First-principles data

When the band of the scissor of SiH2 bonded to two Ge (one mode per cell) at the reacting site after the step SiH2(g) → SiH2* (at neighbouring atoms of two dimers in one row (bare Ge and bare Ge)) on bare Si(001)-2×1 (2.4 nm² cell) is calculated with rev-vdW-DF2 (remark: the product may have lower forms), the harmonic normal-mode frequency is 876 cm^-1.